Calculated properties

HfZrO4 in P21 by TPSS (remark: doubtful: it includes the strain energy of another functional's geometry) → ΔHf -3.57 eV/atom
InBSb2 in P3m1 by MS2 (remark: doubtful: it includes the strain energy of another functional's geometry) → ΔHf 0.45 eV/atom
VTiO4 in Cm by LDA (remark: doubtful: it includes the strain energy of another functional's geometry) → ΔHf -3.05 eV/atom
MnFeCoNi9 in Amm2 by PBEsol → ΔHf -0.05 eV/atom
TiZrN2 in R-3m by PBE (remark: doubtful: it includes the strain energy of another functional's geometry) → ΔHf -1.74 eV/atom
TiZrSi2 in Pmm2 by LDA → ΔHf -0.58 eV/atom
beta-mercury(II) sulfide in F-43m by r²SCAN → ΔHf -0.26 eV/atom; vs experimental value: formation enthalpy = -54 kJ/mol, or -0.28 eV/atom (β, cubic)
Zr2HfO6 in P-3m1 by r²SCAN → ΔHf -3.70 eV/atom
GeZnSnO4 in Pmma by r²SCAN (remark: doubtful: it includes the strain energy of another functional's geometry) → ΔHf -1.41 eV/atom
trirutile-type nickel tantalate by PBE → ΔHf -2.38 eV/atom
TaInC2 in P63mc by PBEsol → ΔHf 0.53 eV/atom
AlOs3YSi in P63/mmc by MACE-MPA-0 (machine-learned potential) → ΔHf -0.34 eV/atom
AlIn7N3Sb5 in P3m1 by PBEsol → ΔHf 0.21 eV/atom
Ca3PCl3 perovskite by PBE (remark: doubtful: it includes the strain energy of another functional's geometry) → ΔHf -2.05 eV/atom
Ti3VSi8 in Amm2 by SCAN (remark: doubtful: it includes the strain energy of another functional's geometry) → ΔHf -0.46 eV/atom
Sn4Fe6TbGe2 in P6/mmm by PBE → ΔHf -0.18 eV/atom
NbTi3O8 in P2/m by revPBE (remark: doubtful: it includes the strain energy of another functional's geometry) → ΔHf -2.75 eV/atom
SnGe2SiO8 in Pmmm by PBEsol → ΔHf -1.91 eV/atom
SnO in Cmc21 by SevenNet-0 (machine-learned potential) (remark: doubtful: it includes the strain energy of another functional's geometry) → ΔHf -1.20 eV/atom; vs experimental value: SnO (P4/nmm): formation enthalpy = -68.4 kcal/mol (single crystal, 298 K)
ScPb2PSe6 in Fm-3m by PBEsol → ΔHf -0.30 eV/atom
HfSiC2 in P3m1 by optB88-vdW (remark: doubtful: it includes the strain energy of another functional's geometry) → ΔHf -0.25 eV/atom
Pt3IrSi4 in Pm by PBE → ΔHf -0.70 eV/atom
Al3GaTi4 in Pmmm by PBE → ΔHf -0.43 eV/atom
GeYSbSe4 in I-4m2 by PBE → ΔHf -0.73 eV/atom